Computed values

Within PBEsol, the (11-20) surface of Cd2Hg2S3Se [P3m1] (10.7 Å film) (remark: doubtful: it includes the strain energy of another functional's geometry) is found to have a specific surface energy of 0.35 J/m^2.